tetragonal NiFe₂B₂ (space group P4/mbm), lithium replacing nickel (Li_{Ni}), 1 in 8; DFT-PBEsol; average DOS within approximately ±0.4 eV of the Fermi level 0.785 states/eV per atom; spin polarization near the Fermi level -15.65 %; total spin moment per cell 22.41 μB; largest on-site spin moment 1.418 μB